First-principles data

We ran r²SCAN on the (001) surface plane of ThB₁₂ (thorium dodecaboride) in No. 225 (11.3 Å thin film) and found that its surface energy γ is 3.63 J/m^2.
We ran PBE+D3(BJ) on In₄Ga₂Se₅S in No. 8 and found that its calculated lowest direct bandgap is 0.465 eV.
When WMoS₃Te in No. 156 is calculated with PBE+D3(BJ), the calculated max. energy gap near EF is 0.272 eV and the calculated gap between the highest occupied and lowest unoccupied levels is 0.272 eV.
We ran LDA on the (110) surface plane of AlTaO₄ (aluminum tantalate) in No. 12 (7.2 Å thin film) and found that its valence band maximum below the vacuum level is 7.50 eV.